[LAK on r2SCAN geometries] InGaZnO4 in a low-density amorphous state at 4.75 g/cm³, In atom (bonded to 5 O; 2.91 Å from the defect) at interstitial H (charge -1; as H on metal; nearest metals Ga at 1.6 Å, In at 2.9 Å, Zn at 2.9 Å, In at 3.1 Å and Zn at 3.1 Å) (remark: such values missed their lab check, which had only other elements; a learned potential made the glass; the structure isn't a minimum in HSE06; usually not the lowest form at this charge; includes a lasting rearrangement of the glass): C_Q (e²qQ/h) of ¹¹⁵In = 278 MHz